HSE06 predicts that Rb$_{3}$Cs$_{3}$H$_{3}$BrCl$_{2}$ [Cm] (remark: doubtful: it includes the strain energy of another functional's geometry) has an energy of mixing from CsRbHCl and CsRbHBr in the R3m structure of 1.332 meV/atom.